DFT-PBEsol predicts that a film with its surfaces parallel to the (100) planes of Ba3 In2 Pd7 (~14 Å thick, indexed on the ordered crystal's axes, outermost In replaced by Ga) (remark: doubtful: a label or description may not fit the structure that was computed) has a work function φ of 3.40 eV.
DFT (r2SCAN) predicts that a (100) slab of Co2 Ga5 La1 (space group Immm) (9.9 Å thin film) has a work function φ of 4.31 eV.
DFT (r2SCAN) predicts that a (101) slab of Al1 Co3 Pt2 (space group P4/mmm) (10.4 Å thin film) has a work function φ of 4.63 eV.
optB88-vdW predicts that the (010) surface of RhPd5 (space group Cmmm) (17.4 Å film) has a work function φ of 5.11 eV.
hybrid DFT (HSE06) predicts that a film with its surfaces parallel to the (001) planes of Ag1 Mg6 Pt5 (~14 Å thick ({101} of the parent tetragonal lattice), outermost Mg replaced by Zn) has a work function φ of 4.66 eV.
DFT (r2SCAN) predicts that a (11-20) slab of Au2 Pt1 (space group P-3m1) (7.1 Å thin film) has a work function φ of 5.06 eV.
HISS gives a film with its surfaces parallel to the (10-10) planes of ordered YPt2In0.5Al0.5 (roughly 8 angstroms thick) a work function φ of 3.88 eV.
DFT-PBEsol predicts that the (101) surface of La3Zn2 (space group I4/mmm) (3.7 Å film) has a work function φ of 2.88 eV.
GAM gives a (110) slab of Co1 Fe1 Pd4 (space group P4/mmm) (7.6 Å thin film) a work function φ of 4.56 eV.
rev-vdW-DF2 gives an ultrathin sheet of Hf1 Se1 Te1 (space group P-3m1) (5 layers thick) (remark: doubtful) a work function φ of 4.93 eV.
DFT (LDA) predicts that a (111) slab of O1 Sc6 Sn2 (space group Fm-3m) (15.3 Å thin film) has a work function φ of 3.51 eV.
HISS predicts that a film with its surfaces parallel to the (110) planes of Ga2 Pd1 Ru1 (about 9 Å thick, with indium in place of the outermost gallium) has a work function φ of 4.42 eV.
optB88-vdW predicts that a film with its surfaces parallel to the (111) planes of Sr1 Tl3 (about 8 Å thick, with barium in place of the outermost strontium) has a work function φ of 3.09 eV.
DFT (LDA) predicts that an ultrathin sheet of Nb2 Pt1 S8 Sn1 (space group Pm) (1 layer thick) has a work function φ of 6.03 eV.
DFT-PBEsol predicts that a (110) slab of Ir1 Mn1 Mo1 Si1 (space group F-43m) (4.2 Å thin film) (remark: doubtful) has a work function φ of 4.68 eV.
DFT (r2SCAN) predicts that a film with its surfaces parallel to the (110) planes of As1 Sn1 (about 12 Å thick, with silicon in place of the outermost tin) (remark: doubtful) has a work function φ of 5.03 eV.
MS-PBEl predicts that a (010) slab of Mo2 Pt1 Ti3 (space group Cmmm) (6.6 Å thin film) has a work function φ of 4.24 eV.
hybrid DFT (HSE06) predicts that a (001) slab of Ga2 Ir1 Sc1 (space group P21/m) (9.6 Å thin film) has a work function φ of 3.38 eV.
DFT (LDA) predicts that a (10-10) slab of Co2 Cu3 Zr3 (space group P-62m) (5.7 Å thin film) has a work function φ of 4.03 eV.
hybrid DFT (HSE06) gives a (110) slab of Ga1 Ge2 Ir1 (space group Cmcm) (10.7 Å thin film) a work function φ of 4.47 eV.
hybrid DFT (HSE06) gives the (0001) surface of Mg6Ir2Rh (space group P-3m1) (8.4 Å film) a work function φ of 3.25 eV.
AM05 gives a (100) slab of Ba1 Pt2 Zn2 (space group I4/mmm) (4.3 Å thin film) a work function φ of 2.75 eV.
hybrid DFT (HSE06) predicts that a (10-10) slab of Al3 Ir1 Ni2 Y3 (space group P-62m) (6.0 Å thin film) has a work function φ of 2.82 eV.
DFT-PBEsol gives a (11-20) slab of Au1 In1 Sb1 (space group P3m1) (6.1 Å thin film) a work function φ of 4.45 eV.